Computed values

- Nb3BiO9 in P21/m, No. 11: r2SCAN G 75 GPa, modulus of elasticity in tension 186 GPa